| formula | symmetry | case | method | work function [eV] |
|---|---|---|---|---|
| Pt₃CuSn₄(101̄1) slab | P3̄m1 | - | DFT-r2SCAN | 4.47 |
| CoNi₁₂Ga₂Sb(001) slab | P4/mmm | - | DFT-r2SCAN | 4.34 |
| RbW3Te3 | P63/m | (10-10) surface | r²SCAN+rVV10 | 2.76 |
| SrPd₂Sn(101̄2) slab | P6₃/mmc | - | DFT-r2SCAN | 3.49 |